Simulation summary

formula, case, method, remark, relaxed d_min(vac–Ta) [angstrom], relaxed d_min(vac–Sc) [angstrom], relaxed d_min(vac–N) [angstrom], relaxed d_min(vac–Al) [angstrom]
shorted thin-film capacitor of wurtzite-structured Al0.67Sc0.33N(0001) with Ta-terminated TaN(111) as top and bottom electrodes, "8 cation planes thick, ordered alloy with zigzag chains of the rarer cation, rock-salt TaN strained to fit the film, abrupt single-domain model, polarized from bottom to top, with one N vacancy in the outermost layer at the top interface, one per 55 Å², neutral cell", r²SCAN+rVV10, not checked against measurements; the electrode is strained by up to 5.4%; an electrode reconstructed, 2.91, 2.00, 2.96, 1.80